First-principles data

When a free-standing (111) slab of polar orthorhombic (Pca21) HfO$_2$ with 5 cation layers (polar axis c, with 6 H2O taken up on each face per 45 Å² cell) is calculated with r2SCAN+rVV10 (remark: not checked against measurements), the effective coordination number (ECN) in cation layer 1, counting from the positively polarised face is 6.5, the effective coordination number (ECN) in cation layer 2, counting from the positively polarised face is 6.5, the effective coordination number (ECN) in cation layer 3, counting from the positively polarised face is 6.6, the effective coordination number (ECN) in cation layer 4, counting from the positively polarised face is 6.6 and the effective coordination number (ECN) in cation layer 5, counting from the positively polarised face is 6.7.